First-principles data

I4$_{1}$/amd Sn(110)/Pnma BaCu$_{2}$Se$_{2}$(001) by r2SCAN+rVV10 (remark: this method failed a lab check: work of separation) => work of separation 1.33 J/m²